Simulation summary

compound & case & theory & remark & result \\
\hline
the reaction SiH(CH3)3* → Si(CH3)3* + H* on Ru(0001) precovered with 11.8 F per nm² & 1.02 nm² cell & harmonic transition-state theory on r2SCAN+rVV10//rev-vdW-DF2 & the same calculation in rev-vdW-DF2 missed its lab check on clean surfaces' barriers; the barrier may be too high, as the path starts above the reactants' lowest state; any barrier to entering the layer is left out; may be too fast, as any rise to the separated fragments isn't counted & log10(s$_r$) at 300 °C, with s$_r$ the reactive sticking coefficient without blocking by the layer -3.7 \\
dissociation step *Al(CH$_3$)$_3$ → *Al(CH$_3$)$_2$ + *CH$_3$ on Cl/Rh(111) with 6.0 Cl atoms per nm² already on the surface & slab area 1.01 × 10⁻¹⁴ cm² per cell & harmonic transition-state theory on rev-vdW-DF2 & this method missed its lab check on clean surfaces' barriers; the layer rearranges into a higher form than its reference, and a lower one may exist; any barrier to entering the layer is left out; may be too fast, as any rise to the separated fragments isn't counted & log10(s$_r$) at 300 °C, with s$_r$ the reactive sticking coefficient without blocking by the layer 0.0 \\
H elimination from Mo((CH$_3$)$_3$CN)2Cl$_2$* to Mo(CH$_3$C(CH$_2$)(CH$_3$)N)((CH$_3$)$_3$CN)Cl$_2$* + H* on the Al-covered (14.3 per nm²) (110) face of molybdenum & slab area 1.75 × 10⁻¹⁴ cm² per cell & harmonic transition-state theory on rev-vdW-DF2 & this method missed its lab check on clean surfaces' barriers; may be too fast, as any rise to the separated fragments isn't counted & log₁₀ of the surface reaction probability per collision from the gas phase at 300 °C 0.0 \\
the reaction Ir(cod)(Cp)* → Ir(cyclo[CCH2CH2CHCHCH2CH2CH])(Cp)* + H* on Ir(111) precovered with 7.4 O per nm² & 1.61 nm² cell, cod: 1,5-cyclooctadiene & harmonic transition-state theory on RPBE//rev-vdW-DF2 & the barrier may be too high, as the path starts above the reactants' lowest state; any barrier to entering the layer is left out; may be too fast, as any rise to the separated fragments isn't counted & log10(s$_r$) at 300 °C, with s$_r$ the reactive sticking coefficient without blocking by the layer -21.6 \\